First-principles data

Crystal & Space group & Case & Theory & Median free path (heat carriers) [nm] & Median speed (heat carriers) [km/s] & Median lifetime (heat carriers) [ps] \\
\hline
Zn₂Cd₂NaP₃ & R3̄m & at 300 K & r2SCAN & 18 & 2.1 & 7.5 \\
AgYSrSe₂S & Cmcm & at 300 K & r2SCAN & 15 & 2.0 & 7.7 \\
MgZn3O4 & Cm & at 600 K & r2SCAN & 45 & 2.8 & 15 \\
CrSrAsO₆ & P312 & at 600 K & r²SCAN+U & 8.7 & 3.4 & 2.8 \\
VHfSi₂O₇ & C2 & at 600 K & r²SCAN+U & 26 & 3.4 & 6.2 \\
AlAgSiS₄ & I4̄ & at 600 K & r2SCAN & 30 & 2.3 & 12 \\
Fe₂SrBa₂O₆ & I4/mmm & at 600 K & r²SCAN+U & 17 & 2.8 & 5.1 \\
SnGa₂MgAs₄ & I4̄2m & at 300 K & r²SCAN+rVV10 & 230 & 2.3 & 99 \\
La₂BaO₄ & Fd3̄m & at 300 K & r2SCAN & 100 & 2.2 & 32 \\
Ti2Pt2AlSb & I-42d & at 600 K & r2SCAN & 76 & 2.5 & 23 \\
Ga₂BaTe₂S₂ & Cccm & at 300 K & r²SCAN+rVV10 & 14 & 1.6 & 8.3 \\
Ca3Mg2Cu2P4 & P-3m1 & at 300 K & r2SCAN & 24 & 3.0 & 8.0 \\
Sc₂Rb₃Cl₉ & R3̄c & at 300 K & r²SCAN+rVV10 & 3.6 & 1.8 & 2.2 \\
LiSi₂B & P4₂/nmc & at 300 K & r2SCAN & 56 & 5.4 & 9.1 \\
TaCoSr₄O₈ & Cmmm & at 300 K & r²SCAN+U & 52 & 3.2 & 16 \\
BiGeTe3 & C2/m & at 300 K & r²SCAN+rVV10 & 7.6 & 1.3 & 6.2 \\
Ca2ZnBiN & P4/mmm & at 300 K & r2SCAN & 13 & 2.0 & 7.6 \\
Ga₂Zn₃Se₆ & R3 & at 300 K & r2SCAN & 130 & 2.1 & 58 \\
MnSc2Se2S2 & Cm & at 300 K & r2SCAN & 20 & 2.7 & 6.6 \\
GaMgAgSe₃ & Cm & at 300 K & r²SCAN+rVV10 & 15 & 1.7 & 8.7 \\
paramontroseite VO2 & Pnma & at 600 K & r²SCAN+U & 15 & 3.6 & 3.3 \\
Ba₃P₂Se₄O₄ & P1̄ & at 300 K & r2SCAN & 3.1 & 1.3 & 2.3 \\
CoMnTiSi & F4̄3m & at 300 K & r2SCAN & 42 & 3.5 & 15 \\
Rb2GeF6 & P-3m1 & at 300 K & r2SCAN & 4.9 & 1.7 & 3.1 \\